MnVNb2 (Fm-3m) / HSEsol (remark: doubtful: a missing or small moment may come from starting with too little spin, or none) / lowest zone-center optical phonon frequency (negative if imaginary): 233.1 cm^-1
Ba2PCl (R-3m) / PET-OMAD-S (machine-learned potential) / E_form: -1.67 eV per atom